First-principles data

[SevenNet-l3i5 (machine-learned potential)] TaCu₂KSe₄ (Pm, #6), neutral Ar at an interstitial site, 32-atom cell, from the pure elements: E_f = 0.28 eV
[LAK] NiPt₅Co₄ (P4/mmm, #123): D(E) averaged from about 0.4 eV below to about 0.4 eV above EF = 0.784 states/eV per atom, spin polarization around the Fermi energy = -65.61 %, maximum site-projected spin moment = 2.245 Bohr magnetons